Calculated properties

| formula | case | theory | newly formed C-O bond length in the product (shorter of two) [Å] | C–O bond distance in the final state (FS) for the longer of the two new bonds [Å] |
|---|---|---|---|---|
| hydroxylated MgO(111), with 13.1 bridging OH per nm² | reaction O-Mg(C5H5)* + O3 → O-Mg(C5H5O3)* (oxidant's insertion; following O-H* + MgCp2 → O-Mg(C5H5)* + CpH; the grafted Mg is bonded to one O and two OH of the surface), 0.91 nm² cell | r2SCAN+rVV10 | 1.43 | 1.44 |